First-principles data

Within r2SCAN, Fe impurity in zirconium(III) nitride (ZrN) in Fm3̄m (element-rich limits at μi = μi(pure element) or where a vacancy formation energy reaches zero, other compounds neglected) (remark: not checked against measurements) is found to have a Zr-rich equilibrium activation enthalpy of interstitial diffusion, with its most stable site as the zero of energy of 4.01 eV and a N-rich equilibrium activation enthalpy of interstitial diffusion, with its most stable site as the zero of energy of 6.10 eV. Within optB86b-vdW on r2SCAN geometries, Sn impurity in titanium disilicide (TiSi₂) in Cmcm (element-rich limits at μi = μi(pure element) or where a vacancy formation energy reaches zero, other compounds neglected) (remark: not checked against measurements) is found to have a Ti-rich equilibrium activation enthalpy of interstitial diffusion, with its most stable site as the zero of energy of 7.42 eV and a Si-rich equilibrium activation enthalpy of interstitial diffusion, with its most stable site as the zero of energy of 6.58 eV. Within RPBE on r2SCAN geometries, dissolved Ag in RuSi in Pm-3m (rich limits set by the pure elements or spontaneous vacancies, ignoring other compounds) (remark: not checked against measurements; this route is in doubt) is found to have a Ru-rich equilibrium activation enthalpy of interstitial diffusion, with its most stable site as the zero of energy of 7.37 eV and a Si-rich equilibrium activation enthalpy of interstitial diffusion, with its most stable site as the zero of energy of 6.90 eV. Dissolved Ir in Ta2N in P-31m (rich limits set by the pure elements or spontaneous vacancies, ignoring other compounds) was studied in optB86b-vdW on r2SCAN geometries (remark: not checked against measurements; a lower, disordered structure isn't counted; this route is in doubt), where its Ta-rich equilibrium activation enthalpy of interstitial diffusion, with its most stable site as the zero of energy equals 4.76 eV and its N-rich equilibrium activation enthalpy of interstitial diffusion, with its most stable site as the zero of energy equals 6.31 eV.